crystal  symmetry  theory  L* (CIELAB colour)  redness (a*)  CIE 1976 b* coordinate  C* (CIELAB color)
Rh5FeSc2B2  P4/mbm  r2SCAN  78  -1  4  4
PtV8Ta3  R3m  r2SCAN  82  -1  3  3
Rh2Mn2O7  Fd-3m  r²SCAN+U  53  21  19  28
HfCuIn  Cmcm  r2SCAN  78  -1  3  3
Co2HfSiB  I4mm  r2SCAN  76  1  6  6
La3C2Br3  C2221  r²SCAN+rVV10  63  -4  14  14
BaPdSi  P21/c  r2SCAN  72  1  3  4
Ir2NiSc3  P4/mmm  r2SCAN  73  7  14  16
CeAl4  I4/mmm  r2SCAN  81  0.00  -4  4
ThRu  Cmcm  r2SCAN  81  0.00  1  1
SnGaCu2La  P4/nmm  r2SCAN  74  0.00  2  2
InSc2N  P6_3/mmc  r2SCAN  76  -1  8  8
PtCo4  I4/m  r2SCAN  83  2  1  2
AgRh2Si  P4/mmm  r2SCAN  77  4  5  6
YCrAl5  P4/mmm  r2SCAN  77  2  -1  2
Ir9Y2B6  P6/mmm  r2SCAN  70  1  -3  3
Cu2Sc3  P4/mbm  r2SCAN  77  4  20  20
La2MgRh4P3  P-4m2  r2SCAN  72  1  -3  3
Ta2Rh5Ga  Pbam  r2SCAN  79  -1  -1  1
MoTa2Hf  P4/mmm  r2SCAN  79  1  2  2
Co2YP2  P4/nmm  r2SCAN  74  -3  3  4
NiCa2Si3  Fmmm  r2SCAN  71  -1  6  7
RhTi3Ge2  Immm  r2SCAN  77  3  4  5
MoVNb  Imma  r2SCAN  83  -1  1  1